First-principles data

According to DFT (r2SCAN), MnTi6Sb2 (space group P-62m) has a principal EFG component V_zz at the Mn site of 4.09 ×10²¹ V/m², an EFG asymmetry parameter η at the Mn site of 0.01, a Mn quadrupolar coupling magnitude of 32.6 MHz, a highest-frequency Mn NQR line of 9.78 MHz, a principal EFG component V_zz at the Sb site of 5.70 ×10²¹ V/m² and an EFG asymmetry parameter η at the Sb site of 0.04. According to DFT (r2SCAN), Co10Mn4CrSi5 (space group R-3m) has a principal EFG component V_zz at the Cr site of -0.88 ×10²¹ V/m², an EFG asymmetry parameter η at the Cr site of 0.00, a Cr quadrupolar coupling magnitude of 3.20 MHz and a highest-frequency Cr NQR line of 1.60 MHz. According to r²SCAN+rVV10, Al2BaSb2 (space group R-3m) has a principal EFG component V_zz at the Ba site of -1.25 ×10²¹ V/m², an EFG asymmetry parameter η at the Ba site of 0.00, a Ba quadrupolar coupling magnitude of 7.15 MHz, a highest-frequency Ba NQR line of 3.58 MHz, a principal EFG component V_zz at the Al site of -2.62 ×10²¹ V/m² and an EFG asymmetry parameter η at the Al site of 0.00. At the r²SCAN+rVV10 level, Zr4SiTe5 (space group C2/m) shows a principal EFG component V_zz at the Si site of -0.62 ×10²¹ V/m² and an EFG asymmetry parameter η at the Si site of 0.01. According to r²SCAN+U, VMg30YO32 (space group P4/mmm) has a principal EFG component V_zz at the Y site of 0.23 ×10²¹ V/m², an EFG asymmetry parameter η at the Y site of 0.00, a principal EFG component V_zz at the V site of 0.07 ×10²¹ V/m², an EFG asymmetry parameter η at the V site of 0.00, a V quadrupolar coupling magnitude of 0.088 MHz and a highest-frequency V NQR line of 0.019 MHz. At the r²SCAN+rVV10 level, Sn3AsSCl (space group P21/m) shows a principal EFG component V_zz at the As site of 3.62 ×10²¹ V/m², an EFG asymmetry parameter η at the As site of 0.61, an As quadrupolar coupling magnitude of 27.2 MHz, a highest-frequency As NQR line of 14.4 MHz, a principal EFG component V_zz at the S site of 2.87 ×10²¹ V/m² and an EFG asymmetry parameter η at the S site of 0.89. At the r²SCAN+rVV10 level, AlInZnTe4 (space group I-4) shows a principal EFG component V_zz at the Te site of -25.7 ×10²¹ V/m² and an EFG asymmetry parameter η at the Te site of 0.54. According to r²SCAN+rVV10, CsRbPdBr4 (space group Pmmm) has a principal EFG component V_zz at the Cs site of 3.47 ×10²¹ V/m², an EFG asymmetry parameter η at the Cs site of 0.01, a Cs quadrupolar coupling magnitude of 0.287 MHz, a highest-frequency Cs NQR line of 0.062 MHz, a principal EFG component V_zz at the Rb site of -1.83 ×10²¹ V/m² and an EFG asymmetry parameter η at the Rb site of 0.78. At the r²SCAN+U level, AuNiF5 (space group C2/c) shows a principal EFG component V_zz at the Ni site of -5.99 ×10²¹ V/m², an EFG asymmetry parameter η at the Ni site of 0.83, a Ni quadrupolar coupling magnitude of 23.5 MHz and a highest-frequency Ni NQR line of 13.0 MHz. According to r²SCAN+rVV10, C20H30F6FeP (space group C2/m) has a principal EFG component V_zz at the Fe site of -3.50 ×10²¹ V/m², an EFG asymmetry parameter η at the Fe site of 0.62, a principal EFG component V_zz at the P site of -0.46 ×10²¹ V/m² and an EFG asymmetry parameter η at the P site of 0.32. At the DFT (r2SCAN) level, Ga2Pd3Ca (space group P6/mmm) shows a principal EFG component V_zz at the Ca site of 1.08 ×10²¹ V/m², an EFG asymmetry parameter η at the Ca site of 0.00, a Ca quadrupolar coupling magnitude of 1.06 MHz, a highest-frequency Ca NQR line of 0.228 MHz, a principal EFG component V_zz at the Pd site of -6.19 ×10²¹ V/m² and an EFG asymmetry parameter η at the Pd site of 0.06. According to DFT (r2SCAN), In3Ti12Sb (space group Pmmm) has a principal EFG component V_zz at the Sb site of 1.38 ×10²¹ V/m², an EFG asymmetry parameter η at the Sb site of 0.35, a Sb quadrupolar coupling magnitude of 18.1 MHz and a highest-frequency Sb NQR line of 5.32 MHz. At the r²SCAN+rVV10 level, ReTlKBr6 (space group P-31c) shows a principal EFG component V_zz at the Re site of -0.152 ×10²¹ V/m², an EFG asymmetry parameter η at the Re site of 0.00, a Re quadrupolar coupling magnitude of 7.11 MHz, a highest-frequency Re NQR line of 2.13 MHz, a principal EFG component V_zz at the Br site of 33.9 ×10²¹ V/m² and an EFG asymmetry parameter η at the Br site of 0.17. At the DFT (r2SCAN) level, TaMoCo (space group Ima2) shows a principal EFG component V_zz at the Ta site of -8.99 ×10²¹ V/m², an EFG asymmetry parameter η at the Ta site of 0.90, a Ta quadrupolar coupling magnitude of 689 MHz, a highest-frequency Ta NQR line of 135 MHz, a principal EFG component V_zz at the Mo site of -2.02 ×10²¹ V/m² and an EFG asymmetry parameter η at the Mo site of 0.72. According to r²SCAN+rVV10, BiBa2TlS5 (space group Cmc21) has a principal EFG component V_zz at the Tl site of 26.2 ×10²¹ V/m², an EFG asymmetry parameter η at the Tl site of 0.66, a principal EFG component V_zz at the Bi site of -23.2 ×10²¹ V/m², an EFG asymmetry parameter η at the Bi site of 0.09, a Bi quadrupolar coupling magnitude of 237 MHz and a highest-frequency Bi NQR line of 39.5 MHz. According to DFT (r2SCAN), GaYGe (space group I41md) has a principal EFG component V_zz at the Y site of 0.72 ×10²¹ V/m², an EFG asymmetry parameter η at the Y site of 0.81, a principal EFG component V_zz at the Ga site of -2.65 ×10²¹ V/m², an EFG asymmetry parameter η at the Ga site of 0.30, a Ga quadrupolar coupling magnitude of 11.0 MHz and a highest-frequency Ga NQR line of 5.57 MHz.